Calculated properties

## interstitial O near the interface of monoclinic HfO2(001) on amorphous SiO2, 5.1 Å into the monoclinic HfO2 from interface 2, bonded to 3 Hf + 1 O at charge +2, bonded to 3 Hf at charge -2
DFT (r2SCAN) results
remark: one site in one model; the defect moves or rebonds away from this site; the same calculation in HSE06 missed its lab check
Fermi level above the monoclinic HfO2 VBM at which charge states 0 and -2 have equal formation energy: 1.02 eV